- Cl:Si0.5Ge0.5(100)-(2×1) with both atoms of every dimer singly Cl-terminated, N atom (in H8NSi3; bonded to 3 Si) of reacted trisilylamine (split into ClH8NSi3 (with Cl from the slab, with no bond to the surface) and H (on Ge)), adsorbed at an areal density of 0.82/nm²: r2SCAN+rVV10 (remark: one random arrangement of the alloy; other products may be lower) shortest N–Si bond length 1.71 angstrom, maximum N–Si bond length 1.75 angstrom, height relative to the topmost heavy atom of the surface before adsorption 3.2 angstrom